r2SCAN gives HfTi2Mn2H2 (space group I4/mmm) a magnetic moment of 0.49 μB/atom.

LDA, by the generalised Bloch theorem predicts that V₄SbTe₃ (space group P6₃/mmc, hexagonal) has an E(lowest collinear) − E(spin spiral) via the generalized Bloch theorem of 0.0 meV per magnetic atom.

r2SCAN gives MoGa₂As₄ (space group P6̄m2, hexagonal) a bulk modulus B0 of 76 GPa.

r2SCAN gives Sc₃ZrN (space group P6₃/mmc, hexagonal) (remark: the magnetic order is undecided) a magnetic moment of 0.00 μB/atom.

SCAN gives Sr₂LaTaO₆ (space group P2₁, monoclinic) a mass density of 6.62 g/cm^3.

r²SCAN+rVV10 predicts that In₈As₇P (space group F4̄3m, cubic) has a shear modulus G of 29 GPa and a Young's modulus of 76 GPa.

r²SCAN+U+rVV10 gives Bi₄Co₄Ga₄O₂₁ (space group P3̄, trigonal) (spin-restricted) an E_f of -1.34 eV per atom.

r2SCAN predicts that beryllium phosphide (space group I4₁/acd, tetragonal) has an E_f of -0.33 eV per atom.

r²SCAN+U gives rhodochrosite (manganese carbonate) (space group R3̄c, rhombohedral) a magnetic moment of 0.00 μB/atom.

r²SCAN+rVV10 predicts that InTaF8 (space group Fmm2) has a magnetic moment of 0.00 μB/atom.

r2SCAN predicts that AlTiN (space group P3m1, trigonal) has a magnetic moment of 0.00 μB/atom.

r2SCAN predicts that the (110) face of MgHfIrAl (space group F4̄3m, cubic) has a WF of 3.86 eV.